DFT results

reaction SiH3CH3* → CH3* + SiH3* on Si-terminated C54-TiSi2(111) precovered with 3.7 N(CH3)2 per nm², slab area 1.36 × 10⁻¹⁴ cm² per cell; harmonic transition-state theory on RPBE//rev-vdW-DF2 (remark: the layer rearranges into a higher form than its reference, and a lower one may exist); log10(k_rev/s⁻¹) at 300 °C, per site at unit coverages: 2.0; base-10 logarithm of the reaction probability per incident gas molecule at 300 °C, if not blocked by the layer: -26.7
HCOOH* dissociation into HCO* and OH* on Rh(211) with 2.8 preadsorbed CH2CHCH2 per nm², slab area 1.07 × 10⁻¹⁴ cm² per cell; harmonic transition-state theory on rev-vdW-DF2 (remark: this method missed its lab check on clean surfaces' barriers; an adsorbed state may be short-lived; the layer rearranges into a higher form than its reference, and a lower one may exist); log10(k_rev/s⁻¹) at 300 °C, per site at unit coverages: 4.5
the reaction Ru(PF2)(PF3)2* → Ru(PF3)2* + PF2* on Ru(0001); harmonic transition-state theory on RPBE//rev-vdW-DF2 (remark: a ligand is bound by another atom than usual); log10(k_rev/s⁻¹) at 300 °C, per site at unit coverages: 9.0
fragmentation of surface-bound Al(CH3)3 into Al(CH3)2 and CH3 adsorbates on Al-terminated Al3Ti(110) after preadsorption of 17.9 × 10¹⁴ Ti atoms/cm², slab area 1.4 × 10⁻¹⁴ cm² per cell; harmonic transition-state theory on rev-vdW-DF2 (remark: this method missed its lab check on clean surfaces' barriers; the surface itself rearranges; the program warned about an electronic state; the layer rearranges into a lower form than its reference; no saddle was found on the path); log10(k_rev/s⁻¹) at 300 °C, per site at unit coverages: 2.6
*Mo(NH)I3 → *Mo(HI)NI2 on β-Mo2N(001) (Mo/N termination); harmonic transition-state theory on RPBE//rev-vdW-DF2 (remark: only an estimate, as no saddle converged); log10 of the reverse rate constant in s⁻¹ at 300 °C: 12.7
reaction Rh(C2H4)2(Cp)* → Rh(cyclo[CCHCHCHCH])(C2H4)2* + H* on Al/Rh-terminated RhAl(110); harmonic transition-state theory on rev-vdW-DF2 (remark: this method missed its lab check on barriers; an adsorbate's ring lies on the surface, and has nearly left its metal); log10(k_rev/s⁻¹) at 300 °C, per site at unit coverages: -1.1
Si2H6* → 2 SiH3* step on the Si-terminated NiSi2(111) surface at a precoverage of 1.7 PF3 per nm², slab area 1.15 × 10⁻¹⁴ cm² per cell; harmonic transition-state theory on optB88-vdW//rev-vdW-DF2 (remark: the same calculation in rev-vdW-DF2 missed its lab check on clean surfaces' barriers; an adsorbed state may be short-lived; only an estimate, as no saddle converged); log10(k_rev/s⁻¹) at 300 °C, per site at unit coverages: -5.4
reaction Al(N(CH3)2)2(Cp)* → Al(N(CH3)2)2* + (Cp)* on Al/Cu-terminated η2-CuAl(001) (axes b < c < a); harmonic transition-state theory on RPBE//rev-vdW-DF2 (remark: the barrier may be too low, as DFT didn't follow the whole path); log10(k_rev/s⁻¹) at 300 °C, per site at unit coverages: 3.6; common logarithm of the reaction probability per molecule striking the surface from the gas at 300 °C: -3.4
surface reaction CHOH* → HCO* + H* over θ-CuAl2(101) (Al/Cu termination); harmonic transition-state theory on optB88-vdW//rev-vdW-DF2 (remark: the same calculation in rev-vdW-DF2 missed its lab check on barriers; the surface itself rearranges); log10(k_rev/s⁻¹) at 300 °C, per site at unit coverages: 2.5
the reaction H2O* + I* → HI* + OH* on Mo(321) precovered with 6.3 I per nm², 1.11 nm² cell; harmonic transition-state theory on optB88-vdW//rev-vdW-DF2 (remark: the same calculation in rev-vdW-DF2 missed its lab check on clean surfaces' barriers; an adsorbed state may be short-lived); log10(k_rev/s⁻¹) at 300 °C, per site at unit coverages: 5.1
reaction TaCp(NH)(CO)2* → TaCp(CO)2* + NH* on N-terminated ε-TaN(10-11); harmonic transition-state theory on rev-vdW-DF2 (remark: this method missed its lab check on barriers; a pose with a barely broken bond is lower; the barrier may be far too high, as the path may not begin at the reactant's lowest pose; only an estimate, as no saddle converged); log10(k_rev/s⁻¹) at 300 °C, per site at unit coverages: 4.6
SiH2(a) → SiH(a) + H(a) on the Si-terminated (112) face of the tetragonal polymorph of MoSi2; harmonic transition-state theory on r²SCAN+rVV10//rev-vdW-DF2 (remark: the same calculation in rev-vdW-DF2 missed its lab check on barriers; the surface itself rearranges); log10(k_rev/s⁻¹) at 300 °C, per site at unit coverages: 4.9
reaction W(Cp)* → W(cyclo[CCHCHCHCH])* + H* on W(110); harmonic transition-state theory on r²SCAN+rVV10//rev-vdW-DF2 (remark: the same calculation in rev-vdW-DF2 missed its lab check on barriers; an adsorbate's ring lies on the surface, and has nearly left its metal); log10(k_rev/s⁻¹) at 300 °C, per site at unit coverages: 2.7
the reaction Si3H8* → SiH3SiHSiH3* + H* on Co/Si-terminated CoSi(100) precovered with 1.3 iPr-amd per nm², 1.56 nm² cell, iPr-amd: N,N'-diisopropylacetamidinate; harmonic transition-state theory on optB88-vdW//rev-vdW-DF2 (remark: the same calculation in rev-vdW-DF2 missed its lab check on clean surfaces' barriers); log10(k_rev/s⁻¹) at 300 °C, per site at unit coverages: 12.8; base-10 logarithm of the reaction probability per incident gas molecule at 300 °C, if not blocked by the layer: 0.0
the reaction cyclo[C(CH3)(SiI3)CHCHCHCH]* → (MeCp)* + SiI3* on Sc/Si-terminated ScSi(010) (axes c < a < b); harmonic transition-state theory on RPBE//rev-vdW-DF2 (remark: it probably has a faster way to split; only an estimate, as no saddle converged; a reactant or product has no intact minimum); log10(k_rev/s⁻¹) at 300 °C, per site at unit coverages: -13.9
dissociation of adsorbed cyclo[CH(SiI3)CHCHCHCH] into adsorbed cyclo[CH(SiI2)CHCHCHCH] and adsorbed I on the Ni/Si-terminated NiSi(010) slab (axis convention b < a < c); harmonic transition-state theory on optB88-vdW//rev-vdW-DF2 (remark: the same calculation in rev-vdW-DF2 missed its lab check on barriers; a bond is so stretched that an adsorbate may be little more than its pieces); log10(k_rev/s⁻¹) at 300 °C, per site at unit coverages: -3.5
bond scission SiH2Cl2* → SiH2Cl* + Cl* on the δ-Ni2Si(100) slab (b < a < c) terminated in Ni and precovered with 22.9 Ni per nm², slab area 1.05 × 10⁻¹⁴ cm² per cell; harmonic transition-state theory on optB88-vdW//rev-vdW-DF2 (remark: the same calculation in rev-vdW-DF2 missed its lab check on clean surfaces' barriers; the path may rise further; only an estimate, as no saddle converged; further bonds break past the saddle); log10(k_rev/s⁻¹) at 300 °C, per site at unit coverages: -5.7; common logarithm of the reaction probability per molecule striking the surface from the gas at 300 °C: 0.0
reaction H2* → 2 H* on Al-terminated RuAl(100) precovered with 3.7 N(CH3)2 per nm², slab area 1.07 × 10⁻¹⁴ cm² per cell; harmonic transition-state theory on r²SCAN+rVV10//rev-vdW-DF2 (remark: the same calculation in rev-vdW-DF2 missed its lab check on clean surfaces' barriers; the layer has a lower arrangement that the search missed; counts from the reactant's rearranged layer); log10(k_rev/s⁻¹) at 300 °C, per site at unit coverages: -0.7; base-10 logarithm of the reaction probability per incident gas molecule at 300 °C, if not blocked by the layer: -9.1
the reaction SiH3SiHSiH3* → SiH3SiH* + SiH3* on Si-terminated TiSi(210) (axes b < c < a); harmonic transition-state theory on r²SCAN+rVV10//rev-vdW-DF2 (remark: the same calculation in rev-vdW-DF2 missed its lab check on barriers); log10(k_rev/s⁻¹) at 300 °C, per site at unit coverages: 10.1
splitting of adsorbed SiH4 into adsorbed SiH3 and one hydrogen adatom on Si-terminated Mo3Si(110) with silicon predeposited at an areal density of 17.7 atoms/nm², slab area 1.35 × 10⁻¹⁴ cm² per cell; harmonic transition-state theory on RPBE//rev-vdW-DF2 (remark: the surface itself rearranges; the layer rearranges into a lower form than its reference; the saddle has no imaginary mode on a rigid slab; the search may have missed a lower arrangement of the layer); log10(k_rev/s⁻¹) at 300 °C, per site at unit coverages: -0.7
the reaction SiHI2* → SiHI* + I* on Ru/Si-terminated CsCl-type RuSi(110) precovered with 14.4 Si per nm², 0.97 nm² cell; harmonic transition-state theory on optB88-vdW//rev-vdW-DF2 (remark: the same calculation in rev-vdW-DF2 missed its lab check on clean surfaces' barriers; the surface itself rearranges); log10(k_rev/s⁻¹) at 300 °C, per site at unit coverages: 7.2
reaction H2* + I* → HI* + H* on Al-terminated Al3Ta(110) precovered with 6.5 I per nm², slab area 1.4 × 10⁻¹⁴ cm² per cell; harmonic transition-state theory on RPBE//rev-vdW-DF2 (remark: the surface itself rearranges; the layer rearranges into a lower form than its reference; the layer has a lower arrangement that the search missed; the layer rearranges into a higher form than its reference, and a lower one may exist; only an estimate, as no saddle converged); log10(k_rev/s⁻¹) at 300 °C, per site at unit coverages: -0.7
surface decomposition of AlClI2* to AlI2* + Cl* on the Al termination of NiAl(100); harmonic transition-state theory on rev-vdW-DF2 (remark: this method missed its lab check on barriers; an adsorbate has partly split); log10(k_rev/s⁻¹) at 300 °C, per site at unit coverages: 8.9
reaction Ir(C2H4)2(Cp)* → Ir(cyclo[CCHCHCHCH])(C2H4)2* + H* on Al/Ir-terminated IrAl(110); harmonic transition-state theory on optB88-vdW//rev-vdW-DF2 (remark: the same calculation in rev-vdW-DF2 missed its lab check on barriers; an adsorbate's ring lies on the surface, and has nearly left its metal); log10(k_rev/s⁻¹) at 300 °C, per site at unit coverages: -3.5
cyclo[C(CH2CH2)CHCHCHCH]* + O* → cyclo[C(CH2CH)CHCHCHCH]* + OH* on Ir(100); harmonic transition-state theory on rev-vdW-DF2 (remark: this method missed its lab check on barriers); log10(k_rev/s⁻¹) at 300 °C, per site at unit coverages: 3.8
reaction WOF4* + Si* → WOF3* + SiF* on Si-terminated tetragonal WSi2(112) precovered with 12.9 O per nm², slab area 1.24 × 10⁻¹⁴ cm² per cell; harmonic transition-state theory on optB88-vdW//rev-vdW-DF2 (remark: the same calculation in rev-vdW-DF2 missed its lab check on clean surfaces' barriers; the surface itself rearranges; the layer rearranges into a higher form than its reference, and a lower one may exist; the barrier may be too high, as the path starts above the reactants' lowest state; may include a further rebuilding of the surface); log10(k_rev/s⁻¹) at 300 °C, per site at unit coverages: -11.0
the reaction Pt(CH3)2(CO)2* → Pt(CH2)(CH3)(CO)2* + H* on Pt(111); harmonic transition-state theory on rev-vdW-DF2 (remark: this method missed its lab check on barriers; a bond is so stretched that an adsorbate may be little more than its pieces; a ligand is bound by another atom than usual); log10(k_rev/s⁻¹) at 300 °C, per site at unit coverages: 3.0
*H2O + *I → *HI + *OH over Si-terminated HfSi(210) (cell axes b < c < a); harmonic transition-state theory on r²SCAN+rVV10//rev-vdW-DF2 (remark: the same calculation in rev-vdW-DF2 missed its lab check on barriers); log10(k_rev/s⁻¹) at 300 °C, per site at unit coverages: 10.3
reaction Co(iPr-amd)2* → Co(iPr-amd)* + iPr-amd* on Co/Si-terminated CoSi2(110), iPr-amd: N,N'-diisopropylacetamidinate; harmonic transition-state theory on RPBE//rev-vdW-DF2 (remark: the surface itself rearranges; may be bound too weakly, as this method favours another spin; DFT didn't follow the whole path; further bonds break past the saddle); log10(k_rev/s⁻¹) at 300 °C, per site at unit coverages: -21.6; common logarithm of the reaction probability per molecule striking the surface from the gas at 300 °C: -22.4
reaction Cu(hfac)(cod)* + O* → Cu(cod)* + CF3C(O)2CHC(CF3)O* on Cu(111), cod: 1,5-cyclooctadiene, hfac: hexafluoroacetylacetonate; harmonic transition-state theory on RPBE//rev-vdW-DF2 (remark: the saddle is only one stage's, and another may be higher; DFT didn't follow the whole path); log10(k_rev/s⁻¹) at 300 °C, per site at unit coverages: 10.5
reaction TiCp2* → Ti(cyclo[CCHCHCHCH])(Cp)* + H* on Si/Ti-terminated Ti5Si3(0001); harmonic transition-state theory on r²SCAN+rVV10//rev-vdW-DF2 (remark: the same calculation in rev-vdW-DF2 missed its lab check on barriers; run without spin, with rev-vdW-DF2's change with spin added; the program warned about an electronic state; an adsorbate's ring lies on the surface, and has nearly left its metal); log10(k_rev/s⁻¹) at 300 °C, per site at unit coverages: -3.5